First-principles data

crystal  symmetry  case  theory  remark  result
BiPtS  P213  -  HSEsol+SOC  -  calculated Eg 0.00 eV
NiMg11Sr  P-1  -  PBEsol  -  DOS within ~0.4 eV of EF 0.516 states/eV per atom
MoIrRh3Ni3  P-4m2  -  PBEsol  -  DOS within ~0.4 eV of EF 1.415 states/eV per atom
BiAg5Pd6(010) surface  Cmmm  6.2 Å film  HSE06  -  workfunction 4.65 eV
MgZrN2  Pnma  Cu substituting for Mg, 1 in 8  HSE06  doubtful  calculated max. energy gap near EF 1.873 eV
Ga2InPd8(001) surface  Immm  18.2 Å film  HSE06  -  workfunction 4.80 eV
Ga2SeTe2  Cc  Cl substitutional on Se (ClSe), 1 in 6  r2SCAN  -  substitution energy 0.20 eV
InZn3Co8Mn4  Pm-3m  -  PBEsol  -  bulk modulus B 203 GPa
InY4S3  I4/mmm  -  HSEsol  -  volume 22.6 Å^3/atom
PdGeS3  C2/m  Pt substituting for Pd, 25% Pt  HISS+SOC  -  calculated max. energy gap near EF 2.685 eV; calculated HOMO-LUMO gap 2.685 eV
Ga2Ir2LaSr  P-3m1  Cu substitutional on Ir (CuIr), 1 in 8  r2SCAN  -  substitution energy 0.92 eV
Ag2MgGeS4(100) surface  I-4  5.6 Å film  HSE06  -  ionization energy 6.33 eV